DFT results

Crystal	System	Theory	Remark	Result
oxygen vacancy with 2 incorporated hydrogen atoms near the interface of amorphous Al₂O₃ on amorphous InGaZnO₄	6.6 Å into the amorphous InGaZnO4 from interface 2	HISS	one site in one model; one charge is only metastable; the glass itself may hold the carrier; the passivant doesn't stay bonded at the defect; a nearby site is lower; a lower state of another sort isn't counted; includes a wider rearrangement of the stack; an unsure charge correction; the same calculation in HSE06 missed its lab check	E(+4/+3) − E_V, with E_V of amorphous InGaZnO₄ 3.77 eV
an O vacancy with added N near the interface of amorphous SiO2 on amorphous InGaZnO4	1.3 Å into the amorphous InGaZnO4 from interface 1	TASK	one site in one model; a metastable level in HSE06; the glass itself may hold the carrier; the same calculation in HSE06 missed its lab check	E(+1/0) − E_V, with E_V of amorphous InGaZnO₄ 0.13 eV